Simulation summary

At the SCAN+rVV10 level, rhombohedral Nb$_{2}$CrFe$_{3}$ (R$\bar{3}$m, no. 166) shows a density of states within about 0.4 eV of the Fermi level of 1.253 states/eV per atom.